{"compound": "amorphous TiO2 with 4.1 OH per nm²", "system": "reaction C5H7O2* + H2 → Hacac + H* at a full inhibitor layer of acetylacetone (enol) (bound by Hacac + OH* → C5H7O2* + H2O; 2.0 per nm²), 1.46 nm² cell", "method": "r2SCAN+rVV10", "remark": "one patch of a glass that a learned potential made", "Bader charge of the reacting Ti atom at the transition state [e]": 2.30}
{"compound": "bare TiN(100)", "system": "reaction [C4H9S]* + SiH2I2 → I* + [C4H9S]SiH2I* at a full inhibitor layer of butanethiol (bound by BuSH → C4H9S* + ½ H2; 5.6 per nm²), less one molecule per cell,, 1.78 nm² cell", "method": "r2SCAN+rVV10", "remark": "other bonds change too; the reference layer relaxed to a lower form", "Bader charge of the reacting Ti atom at the transition state [e]": 1.86, "Bader charge of the reacting S atom at the transition state [e]": -0.56, "Bader charge of the reacting Si atom at the transition state [e]": 2.35, "Bader charge of the reacting I atom at the transition state [e]": -0.51}